First-principles data

ωB97M-V//ωB97X-D3(BJ) predicts that the gas-phase dissociative electron attachment e⁻ + GeMe2Cl2 → GeMeCl2 + CH3⁻ (remark: not checked against measurements) has a thermochemical threshold energy at 0 K of 3.32 eV. LAK on r2SCAN geometries gives an In atom (bonded to 5 O; 3.47 Å from the defect) at interstitial H (charge -1; as H on metal; nearest metals In at 1.9 Å, In at 1.9 Å, Zn at 2.7 Å, In at 3.2 Å and In at 3.3 Å) in non-crystalline In–Ga–Zn oxide with [In]:[Ga]:[Zn] = 3:2:1 (remark: such values missed their lab check, which had only other elements; a learned potential made the glass; usually not the lowest form at this charge) a quadrupole coupling C_Q of ¹¹⁵In of -311 MHz. r2SCAN+rVV10//rev-vdW-DF2 predicts that *MoO(OH)Cl → *MoOCl + *OH on β-Mo2N(001) (Mo/N-terminated) (remark: this method puts whole depositions too far uphill) has a reaction energy (each species adsorbed separately) of 0.23 eV. HSE predicts that interstitial Cu in cubic Y2O3 (Ia-3) (with the pure elements as reservoirs) (remark: a lower state may be missing; the guest may have taken a host atom's site; not checked against measurements) has a formation energy with Fermi level at valence band top (charge -1) of 8.48 eV. PBEsol on rescaled r2SCAN geometries predicts that Nb (Im-3m) (remark: not checked against measurements) has a bulk ballistic conductance per area at 300 K (along [111]) of 1.92 ×10¹⁵ S/m². HSE predicts that the point defect Sn_{La} in A-type lanthanum oxide (charge-state-specific ground-state geometry) (remark: not checked against measurements) has a change in formation energy at a hydrostatic volume change of -1.5% (charge +1, Fermi level at the valence band top) of -18 meV, a change in formation energy at a hydrostatic volume change of +1.5% (charge +1, Fermi level at the valence band top) of 2 meV, a change in formation energy at -2% biaxial strain in the (001) plane (charge +1, Fermi level at the valence band top) of -274 meV, a change in formation energy at +2% biaxial strain in the (001) plane (charge +1, Fermi level at the valence band top) of 259 meV, a change in formation energy at -1% strain under uniaxial stress along [100] in the most favourable orientation (charge +1, Fermi level at the valence band top) of 1 meV and a change in formation energy at +1% strain under uniaxial stress along [100] in the most favourable orientation (charge +1, Fermi level at the valence band top) of 24 meV. a collision-limit estimate on PBE0-D3(BJ) gives the gas-phase reaction Pt(CO)3(PF3) → Pt(CO)2(PF3) + CO (remark: not checked against measurements) a log10 of an upper bound on the high-pressure rate constant in s⁻¹ (200 °C) of 10.5, a log10 of an upper bound on the high-pressure rate constant in s⁻¹ (300 °C) of 12.0 and a log10 of an upper bound on the high-pressure rate constant in s⁻¹ (400 °C) of 13.0. ωB97M-V//ωB97X-D3(BJ) predicts that gaseous IO (name: iodine monoxide) (remark: not checked against measurements) has a vertical ionization energy of 9.87 eV, a vertical electron affinity of 2.27 eV, an adiabatic electron affinity of 2.32 eV and an anion vertical detachment energy of 2.36 eV.